Computed values

Crystal, Symmetry, System, Functional, Remark, Result
(11-20)-oriented hexagonal CaMgSi surface, P-6m2, 11.4-Å-thick slab, DFT (PBEsol), -, density of states within about 0.2 eV of the Fermi level 0.565 states/eV per atom
(11-20)-oriented rhombohedral LaCuO₃ surface, R-3c, 11.0-Å-thick slab, DFT (LDA), "doubtful: the cells may differ in a second way, such as a distortion that only some of them made, so their differences needn't come from the stated change", density of states within about 0.2 eV of the Fermi level 0.357 states/eV per atom
(100)-oriented tetragonal TaNiAl₂ surface, I-4m2, 7.6-Å-thick slab, DFT (LDA), -, density of states within about 0.2 eV of the Fermi level 0.839 states/eV per atom
(11-20)-oriented hexagonal MoP surface, P-6m2, 9.7-Å-thick slab, DFT (LDA), -, density of states within about 0.2 eV of the Fermi level 0.909 states/eV per atom
B2 TiRu, Pm-3m, -, DFT (LDA), -, density of states within about 0.2 eV of the Fermi level 0.265 states/eV per atom; mean Fermi velocity 7.059 10⁵ m/s
EuGe2-type CaSi2, P-3m1, "(11-20) surface, 11.6 Å film", DFT (PBEsol), -, density of states within about 0.2 eV of the Fermi level 0.220 states/eV per atom
(111)-oriented L12 ZrIr₃ surface, Pm-3m, 11.5-Å-thick slab, DFT (PBE), -, density of states within about 0.2 eV of the Fermi level 1.023 states/eV per atom
(110)-oriented tetragonal Ti₂NbN₃ surface, I4/mmm, 4.3-Å-thick slab, DFT (LDA), -, density of states within about 0.2 eV of the Fermi level 0.630 states/eV per atom
(010)-oriented orthorhombic Nb₂WCN₂ surface, Amm2, 17.7-Å-thick slab, DFT (PBEsol), -, density of states within about 0.2 eV of the Fermi level 0.283 states/eV per atom
NiCu2, I4/mmm, "(001) surface, 5.3 Å film", DFT (PBE), doubtful, density of states within about 0.2 eV of the Fermi level 0.733 states/eV per atom
(010)-oriented orthorhombic TaNb surface, Cmmm, 4.6-Å-thick slab, DFT (PBE), -, density of states within about 0.2 eV of the Fermi level 1.314 states/eV per atom
Hf₂Ge, -, "thin film exposing the (101) face, roughly 8 Å in thickness, outermost Hf sites occupied by Al", DFT (PBE), -, density of states within about 0.2 eV of the Fermi level 0.411 states/eV per atom
(100)-oriented tetragonal GeAs surface, -, 5.6-Å-thick slab, WC, -, density of states within about 0.2 eV of the Fermi level 0.538 states/eV per atom
(110)-oriented L10 NiPt surface, P4/mmm, 9.6-Å-thick slab, DFT (PBE), -, density of states within about 0.2 eV of the Fermi level 1.592 states/eV per atom; spin polarisation near the Fermi level -55.62 %; largest spin moment on one atom 0.824 μB
(110)-oriented tetragonal RuNiCu surface, I4mm, 3.7-Å-thick slab, DFT (PBE), -, density of states within about 0.2 eV of the Fermi level 1.538 states/eV per atom
NbSSe, R3m, "sheet, 1 layer", PBE+D3(BJ), -, density of states within about 0.2 eV of the Fermi level 0.906 states/eV per atom
MnP-type PtSi, -, -, DFT (PBE), -, density of states within about 0.2 eV of the Fermi level 0.222 states/eV per atom
(010)-oriented orthorhombic Mg₂Cu surface, Fddd, 8.9-Å-thick slab, DFT (r2SCAN), doubtful, density of states within about 0.2 eV of the Fermi level 0.381 states/eV per atom
tetragonal CuSnO₂, P4mm, "two-dimensional (2D) nanosheet, 2L", rev-vdW-DF2, doubtful, density of states within about 0.2 eV of the Fermi level 0.289 states/eV per atom
InAlPSb, P3m1, -, PBE+D3(BJ), -, density of states within about 0.2 eV of the Fermi level 0.074 states/eV per atom
(100)-oriented tetragonal HfZrCu surface, I4mm, 9.5-Å-thick slab, DFT (PBE), -, density of states within about 0.2 eV of the Fermi level 0.974 states/eV per atom
NbNi3, Pmmn, "(100) surface, 6.3 Å film", DFT (r2SCAN), -, density of states within about 0.2 eV of the Fermi level 0.451 states/eV per atom
Ta₂NbSi₆, -, "thin film exposing the (001) face, ~13 Å slab cut parallel to {0001} of the hexagonal parent structure, with W occupying the outermost Ta sites", DFT (PBEsol), -, density of states within about 0.2 eV of the Fermi level 0.469 states/eV per atom
(001)-oriented orthorhombic NbPS surface, Immm, 11.9-Å-thick slab, r2SCAN+rVV10, -, density of states within about 0.2 eV of the Fermi level 0.297 states/eV per atom
Li, -, "(11-20) film, about 8 Å thick, with Sc for the outermost Li", DFT (r2SCAN), -, density of states within about 0.2 eV of the Fermi level 1.672 states/eV per atom
TaWSe4, C2/m, "sheet, 1 layer", DFT (LDA), -, density of states within about 0.2 eV of the Fermi level 0.552 states/eV per atom
trigonal ZrSeTe, P3m1, "two-dimensional (2D) nanosheet, 2L", rev-vdW-DF2, -, density of states within about 0.2 eV of the Fermi level 0.257 states/eV per atom
orthorhombic WMo₂, Fmmm, -, DFT (r2SCAN), -, density of states within about 0.2 eV of the Fermi level 0.529 states/eV per atom; mean Fermi velocity 7.439 10⁵ m/s
(010)-oriented monoclinic Nb₂V₂CN₃ surface, Cm, 7.6-Å-thick slab, DFT (PBE), -, density of states within about 0.2 eV of the Fermi level 0.469 states/eV per atom
orthorhombic W₂Si₃Ge, Amm2, -, DFT (PBE), -, density of states within about 0.2 eV of the Fermi level 0.128 states/eV per atom
HfTiSi4, Amm2, "(010) surface, 7.2 Å film", DFT (PBE), -, density of states within about 0.2 eV of the Fermi level 0.713 states/eV per atom
trigonal Au₂Ag, P-3m1, -, DFT (PBEsol), -, density of states within about 0.2 eV of the Fermi level 0.270 states/eV per atom; mean Fermi velocity 12.87 10⁵ m/s